| Crystal | Space group | Case | Theory | Remark | Result |
|---|---|---|---|---|---|
| Zr3Se2Te4 | P-3m1 | -1.5% biaxial strain in the (0001) plane | r2SCAN+rVV10 | - | density of states within about 0.2 eV of the Fermi level 0.257 states/eV per atom; energy relative to the unstrained cell 4.134 meV/atom; mean in-plane stress, positive in tension -1.426 GPa |
| NiAgGa4 | P4/mmm | - | DFT-r2SCAN | - | density of states within about 0.2 eV of the Fermi level 0.340 states/eV per atom |
| tetragonal caesium superoxide | - | +1.2% biaxial strain in the (001) plane | optB88-vdW | doubtful: the average over energy may be far from the value at the Fermi level itself, and can even change the other way | density of states within about 0.2 eV of the Fermi level 2.310 states/eV per atom |
| Al3Ni4 | I4/mmm | - | DFT-r2SCAN | - | density of states within about 0.2 eV of the Fermi level 0.586 states/eV per atom |
| 9R copper | - | - | DFT-r2SCAN | - | density of states within about 0.2 eV of the Fermi level 0.294 states/eV per atom; mean Fermi velocity 10.54 10⁵ m/s |
| ZrPd5Ga | P4/mmm | +1% uniaxial strain along [001] | HISS | - | density of states within about 0.2 eV of the Fermi level 0.138 states/eV per atom; energy relative to the unstrained cell 0.869 meV/atom; uniaxial stress, positive in tension 1.565 GPa |
| Hf4Zr2FeAs2 | Amm2 | -3% uniaxial strain along [010] | DFT-r2SCAN | - | density of states within about 0.2 eV of the Fermi level 0.862 states/eV per atom; energy relative to the unstrained cell 9.291 meV/atom; uniaxial stress, positive in tension -4.853 GPa |
| SnZrMoSe6 | P3m1 | - | optPBE-vdW | - | density of states within about 0.2 eV of the Fermi level 0.263 states/eV per atom |
| NaAc2FeS6 | Fm-3m | - | DFT-r2SCAN | - | density of states within about 0.2 eV of the Fermi level 0.319 states/eV per atom; spin polarisation near the Fermi level -59.00 %; largest spin moment on one atom 2.642 μB |
| WNi2 | Cmcm | -2% biaxial strain in the (001) plane | DFT-r2SCAN | - | density of states within about 0.2 eV of the Fermi level 0.712 states/eV per atom; energy relative to the unstrained cell 18.32 meV/atom; mean in-plane stress, positive in tension -12.30 GPa |
| MgSnSe2 | P-6m2 | on the lattice of MgZnSe2 | DFT-PBEsol | - | density of states within about 0.2 eV of the Fermi level 0.079 states/eV per atom; elastic constant C11 126.5 GPa; elastic constant C12 182.1 GPa; elastic constant C13 35.80 GPa; elastic constant C33 159.5 GPa; elastic constant C44 10.92 GPa |
| AsSe (arsenic monoselenide) | P63/mmc | at 4.5 GPa | DFT (LDA) | doubtful | density of states within about 0.2 eV of the Fermi level 0.521 states/eV per atom |
| Y3Ag4Al2 | C2/m | - | DFT-PBEsol | - | density of states within about 0.2 eV of the Fermi level 0.649 states/eV per atom |
| Sr3Si2SnGe | Imm2 | - | DFT-r2SCAN | - | density of states within about 0.2 eV of the Fermi level 0.506 states/eV per atom |
| Nb5V2 | I4/mmm | -3.6% biaxial strain in the (001) plane | DFT-r2SCAN | doubtful: the average over energy may be far from the value at the Fermi level itself, and can even change the other way | density of states within about 0.2 eV of the Fermi level 1.418 states/eV per atom |
| SrVSb2 | R-3m | - | revTPSS | - | density of states within about 0.2 eV of the Fermi level 0.944 states/eV per atom; mean Fermi velocity 2.295 10⁵ m/s; spin polarisation near the Fermi level 69.00 %; largest spin moment on one atom 1.717 μB |
| MnCr5 | Cmmm | - | mBEEF | - | density of states within about 0.2 eV of the Fermi level 0.894 states/eV per atom |
| Co2Pt2PdNi | P4mm | +0.75% biaxial strain in the (001) plane | mBEEF | - | density of states within about 0.2 eV of the Fermi level 0.869 states/eV per atom; spin polarisation near the Fermi level -65.72 %; largest spin moment on one atom 2.136 μB |
| Li2WF6 | P312 | - | DFT (LDA) | - | density of states within about 0.2 eV of the Fermi level 1.439 states/eV per atom |
| NbV4Rh | F-43m | +3% uniaxial strain along [001], other dimensions held | DFT-HSE06 | - | density of states within about 0.2 eV of the Fermi level 0.824 states/eV per atom; energy relative to the unstrained cell 11.10 meV/atom; uniaxial stress, positive in tension 8.023 GPa |
| Hf3IrPdIn3 | P-6 | +1% biaxial strain in the (11-20) plane | DFT-PBEsol | - | density of states within about 0.2 eV of the Fermi level 0.394 states/eV per atom; mean in-plane stress, positive in tension 1.920 GPa |
| LaRu2CP | Cmcm | - | OFR2 | - | density of states within about 0.2 eV of the Fermi level 0.352 states/eV per atom |
| V2S3Se | P3m1 | on the lattice of Cr2S3Se | LDA (VWN) | - | density of states within about 0.2 eV of the Fermi level 0.970 states/eV per atom; largest spin moment on one atom 0.000 μB |
| PtRe2Se2Te4 | P-6m2 | - | DFT-r2SCAN | - | density of states within about 0.2 eV of the Fermi level 0.589 states/eV per atom; spin polarisation near the Fermi level 22.54 %; largest spin moment on one atom 0.904 μB |